Simulation summary

[RPBE] Mn on the Al site at the (112)[1-10] symmetric tilt grain boundary of θ-CuAl2, 1.21 solute atoms per nm² (remark: not checked against measurements; may include another fault beside the boundary; a lower structure may exist): segregation energy from the same sort of site in bulk CuAl2 (negative if bound) (most stable site) = -0.48 eV